Computed values

| Formula | Case | Functional | Remark | Nuclear quadrupole coupling constant C_Q of ¹⁷O [MHz] | Electric field gradient asymmetry parameter |
|---|---|---|---|---|---|
| underdense amorphous InGaZnO4 of density 4.75 g/cm³ | O atom (bonded to 2 In and 2 Zn at 1.96 to 2.32 Å), melt-quench model no. 4, without defects | r2SCAN meta-GGA | such values missed their lab check; a learned potential made the glass | -2.91 | 0.73 |